{"compound": "Sc3Ga2Ge3", "space_group": "I4cm", "method": "r2SCAN meta-GGA", "energy of formation [eV/atom]": -0.66}
{"compound": "AlAsO3", "space_group": "R-3", "method": "r2SCAN+D4", "net moment [μB/atom]": 0.00}
{"compound": "Hf2NbIn", "space_group": "Cmcm", "system": "(010) surface", "method": "r2SCAN+rVV10", "surface energy [J/m2]": 2.01}
{"compound": "Zr2TiC3", "space_group": "P-3m1", "system": "dilute Mg impurity", "method": "r2SCAN meta-GGA", "heat of solution of Mg [eV]": 2.48, "heat of solution of Mg at saturation [eV]": 2.48, "change of volume by one atom of Mg [Å³]": -1.4}
{"compound": "pyrochlore ruthenate Eu2Ru2O7", "method": "r2SCAN meta-GGA", "remark": "the magnetic order is undecided", "largest atomic moment [μB]": 6.07, "magnetisation [T]": 1.04, "size of the spin polarisation at Fermi level [%]": 64}
{"compound": "Ru3Te8", "space_group": "R-3", "method": "r2SCAN meta-GGA", "bulk modulus [GPa]": 67}
{"compound": "α-CuGaO2", "method": "HSE06 hybrid DFT", "net moment [μB/atom]": 0.00}
{"compound": "Li4Ni3Sn3Sb2O16", "space_group": "Cm", "system": "neutral O vacancy, O-rich chemical potentials", "method": "r2SCAN+U", "defect formation energy [eV]": 3.48}
{"compound": "Sc7TiB16", "space_group": "P6/mmm", "method": "r2SCAN meta-GGA", "energy of formation [eV/atom]": -0.93}
{"compound": "LiCrTi2N4", "space_group": "Imma", "method": "r2SCAN meta-GGA", "bulk modulus [GPa]": 228}
{"compound": "CaPd2Ag", "space_group": "I4/mmm", "system": "neutral Pd vacancy", "method": "DFT (PBEsol)", "change of the net moment by a vacancy [μB]": 0.00}
{"compound": "Ag2CuPSe4", "space_group": "I-4", "method": "HSE06 hybrid DFT", "computed least direct gap [eV]": 1.28}